DFT results

cubic cadmium telluride (110) covered by rock-salt sodium iodide (100); r2SCAN+rVV10 with HSE06 band edges; valence band lineup (NaI measured from CdTe) -1.28 eV; conduction band lineup (NaI measured from CdTe) 1.90 eV
trigonal palladium thiophosphate (0001) covered by rhombohedral cadmium chloride (0001); r2SCAN+rVV10 with HSE06 band edges; valence band lineup (CdCl2 measured from Pd3P2S8) -1.69 eV; conduction band lineup (CdCl2 measured from Pd3P2S8) 0.647 eV
β-PbF2(111) covered by rhombohedral antimony triiodide (0001); r2SCAN+rVV10 with HSE06 band edges; valence band lineup (SbI3 measured from PbF2) 1.07 eV; conduction band lineup (SbI3 measured from PbF2) -2.17 eV
cubic cadmium selenide (110) covered by anti-bixbyite magnesium phosphide (110); r2SCAN+rVV10 with HSE06 band edges; valence band lineup (Mg3P2 measured from CdSe) 0.0121 eV; conduction band lineup (Mg3P2 measured from CdSe) 0.853 eV
hexagonal calcium monophosphide (10-10) covered by cubic sodium chloride (110), fit 2; r2SCAN+rVV10 with HSE06 band edges; valence band lineup (NaCl measured from CaP) -4.07 eV; conduction band lineup (NaCl measured from CaP) 1.59 eV
monoclinic Y2MoO6(010) covered by cubic zinc sulfide (110), fit 3; r2SCAN+rVV10 with HSE06 band edges; valence band lineup (ZnS measured from Y2MoO6) 1.54 eV; conduction band lineup (ZnS measured from Y2MoO6) 1.61 eV
rhombohedral indium monoselenide (0001) covered by rock-salt magnesium oxide (100); r2SCAN+rVV10 with HSE06 band edges; valence band lineup (MgO measured from InSe) -0.791 eV; conduction band lineup (MgO measured from InSe) 4.78 eV
tetragonal tin dioxide (100) covered by fluorite calcium fluoride (110), fit 3; r2SCAN+rVV10 with HSE06 band edges; valence band lineup (CaF2 measured from SnO2) -1.24 eV; conduction band lineup (CaF2 measured from SnO2) 5.40 eV
Fd-3m Si(110) on Pnnm FeP2(101), fit 2; r2SCAN+rVV10 with HSE06 band edges; valence band lineup (Si measured from FeP2) 0.272 eV; conduction band lineup (Si measured from FeP2) -0.226 eV
Fm-3m BaO(100) on Fm-3m BaF2(111); r2SCAN+rVV10 with HSE06 band edges; valence band lineup (BaO measured from BaF2) 4.69 eV; conduction band lineup (BaO measured from BaF2) -0.922 eV
orthorhombic potassium niobate (010) covered by tetragonal barium titanate (110), fit 2; r2SCAN+rVV10 with HSE06 band edges; valence band lineup (BaTiO3 measured from KNbO3) 0.392 eV; conduction band lineup (BaTiO3 measured from KNbO3) 0.386 eV
monoclinic manganese phosphorus trisulfide (001) covered by 4H silicon carbide (0001)A; r2SCAN+rVV10 with HSE06 band edges; valence band lineup (SiC measured from MnPS3) -0.158 eV; conduction band lineup (SiC measured from MnPS3) -0.00392 eV
C-type praseodymium(III) oxide (110) covered by fluorite thorium dioxide (110); r2SCAN+rVV10 with HSE06 band edges (remark: 4f levels left out); valence band lineup (ThO2 measured from Pr2O3) 0.0301 eV; conduction band lineup (ThO2 measured from Pr2O3) 1.02 eV
P63/m Si3N4(11-20) on P42/mnm TiO2(110); r2SCAN+rVV10 with HSE06 band edges; valence band lineup (Si3N4 measured from TiO2) -0.362 eV; conduction band lineup (Si3N4 measured from TiO2) 2.05 eV
cubic magnesium stannide (111) covered by cubic gallium antimonide (110); r2SCAN+rVV10 with HSE06 band edges; valence band lineup (GaSb measured from Mg2Sn) -0.0700 eV; conduction band lineup (GaSb measured from Mg2Sn) 0.503 eV
Pm-3m CsBr(110) on Pn-3m Cu2O(110); r2SCAN+rVV10 with HSE06 band edges; valence band lineup (CsBr measured from Cu2O) -2.35 eV; conduction band lineup (CsBr measured from Cu2O) 1.27 eV
cubic copper tantalum sulfide (110) covered by cubic rubidium selenide (110); r2SCAN+rVV10 with HSE06 band edges; valence band lineup (Rb2Se measured from Cu3TaS4) 0.468 eV; conduction band lineup (Rb2Se measured from Cu3TaS4) 0.252 eV
cubic rubidium bromide (110) covered by cubic thallium bromide (110); r2SCAN+rVV10 with HSE06 band edges; valence band lineup (TlBr measured from RbBr) 1.19 eV; conduction band lineup (TlBr measured from RbBr) -2.32 eV
C2/m Ga2O3(100) on F-43m ZnSe(110); r2SCAN+rVV10 with HSE06 band edges; valence band lineup (Ga2O3 measured from ZnSe) -2.06 eV; conduction band lineup (Ga2O3 measured from ZnSe) -0.230 eV
rhombohedral RbTmS2(10-14) covered by hexagonal beryllium oxide (10-10); r2SCAN+rVV10 with HSE06 band edges (remark: 4f levels left out); valence band lineup (BeO measured from RbTmS2) -2.45 eV; conduction band lineup (BeO measured from RbTmS2) 3.96 eV
β-SiB3(110) covered by cubic potassium tantalate (110); r2SCAN+rVV10 with HSE06 band edges; valence band lineup (KTaO3 measured from SiB3) -3.08 eV; conduction band lineup (KTaO3 measured from SiB3) -1.84 eV
c-BN(100) covered by trigonal CaO2H2(0001), fit 2; r2SCAN+rVV10 with HSE06 band edges; valence band lineup (CaO2H2 measured from BN) -2.51 eV; conduction band lineup (CaO2H2 measured from BN) -2.16 eV
rhombohedral lanthanum aluminate (10-14) covered by trigonal silicon nitride (10-10); r2SCAN+rVV10 with HSE06 band edges; valence band lineup (Si3N4 measured from LaAlO3) 2.45 eV; conduction band lineup (Si3N4 measured from LaAlO3) 3.34 eV
Fm-3m LiCl(100) on P41212 SiO2(100), fit 2; r2SCAN+rVV10 with HSE06 band edges; valence band lineup (LiCl measured from SiO2) 0.916 eV; conduction band lineup (LiCl measured from SiO2) 1.25 eV
hexagonal indium nitride (11-20) covered by cubic potassium magnesium fluoride (110), fit 2; r2SCAN+rVV10 with HSE06 band edges; valence band lineup (KMgF3 measured from InN) -4.67 eV; conduction band lineup (KMgF3 measured from InN) 4.44 eV
rhombohedral barium hexafluorosilicate (10-10) covered by cubic sodium fluoride (100); r2SCAN+rVV10 with HSE06 band edges; valence band lineup (NaF measured from BaSiF6) 1.09 eV; conduction band lineup (NaF measured from BaSiF6) -0.394 eV
orthorhombic cesium lead bromide (010) covered by cubic sodium chloride (110), fit 2; r2SCAN+rVV10 with HSE06 band edges; valence band lineup (NaCl measured from CsPbBr3) -2.44 eV; conduction band lineup (NaCl measured from CsPbBr3) 2.58 eV
tetragonal K2MgH4(001) covered by cubic tin telluride (100); r2SCAN+rVV10 with HSE06 band edges; valence band lineup (SnTe measured from K2MgH4) 1.07 eV; conduction band lineup (SnTe measured from K2MgH4) -3.28 eV
Pnma LaFeO3(100) on Pnma CaSnO3(100); r2SCAN+rVV10 with HSE06 band edges; valence band lineup (LaFeO3 measured from CaSnO3) 1.43 eV; conduction band lineup (LaFeO3 measured from CaSnO3) 0.882 eV
cubic silicon(111) covered by silica(101) (I-42d); r2SCAN+rVV10 with HSE06 band edges; valence band lineup (SiO2 measured from Si) -4.17 eV; conduction band lineup (SiO2 measured from Si) 2.54 eV; vs measured: the interface of SiO2 with Si: valence band offset = 4.7 eV (Si's edge is the higher, approximate; thermally grown amorphous oxide on silicon), conduction band offset = 3.1 eV (SiO2's edge is the higher, barrier for electrons from Si conduction band into amorphous SiO2 gate oxide)
zinc-blende zinc telluride (100) covered by cubic sodium bromide (100), fit 2; r2SCAN+rVV10 with HSE06 band edges; valence band lineup (NaBr measured from ZnTe) -2.70 eV; conduction band lineup (NaBr measured from ZnTe) 0.599 eV
cubic zinc sulfide (110) covered by cubic xenon(111); r2SCAN+rVV10 with HSE06 band edges; valence band lineup (Xe measured from ZnS) -1.41 eV; conduction band lineup (Xe measured from ZnS) 2.15 eV